Computed values

Formula  Functional  Remark  log₁₀(doping limit/cm⁻³)
Cu-doped ZnTe (10^16.9 cm⁻³) grown at 650 °C with an anion share of 0.93  HSE (33% exact exchange) defect energies in mass action  in holes, at the solubility limit  19.67
Nb-doped WS2 (10^20.27 cm⁻³) grown at 1100 °C with an anion share of 0.8  VASP (PBEsol with hybrid band edges)  in holes, at the solubility limit  20.50
gallium-doped germanium grown at 900 °C with a dopant concentration of 10^18 cm⁻³  VASP (PBEsol with hybrid band edges)  in holes, at the solubility limit  20.67
Be-doped GaAs (10^20 cm⁻³) grown at 900 °C with an anion share of 0.65  Ours   (r2SCAN)  in holes, at the solubility limit  20.70
MoS2 with 10% WS2, doped with 10^20.2 cm⁻³ Ta, grown at 1100 °C with anion share 0.75 and 10^−2 bar of hydrogen, annealed at 500 °C  HSE06 defect energies with mass action  hydrogen from H2 or its compound with the anion, whichever gives it the lower chemical potential; in holes, at the solubility limit  20.78
GaAs alloyed with 40% GaP, co-doped with 10^18.7 cm⁻³ Be and 10^18 cm⁻³ N and grown at 850 °C with an anion share of 0.7  VASP (PBEsol)  in holes, at the solubility limit  12.83
GaAs with 50% GaP, doped with 10^19.24 cm⁻³ Mg, grown at 1000 °C with anion share 0.8 and 10^−2 bar of hydrogen, annealed at 500 °C  Ours   (r2SCAN)  in holes, at the solubility limit  19.69
Na-doped SnSe (10^20.25 cm⁻³) grown at 495 °C with an anion share of 0.5  VASP (PBEsol with hybrid band edges)  in holes, at the solubility limit  19.79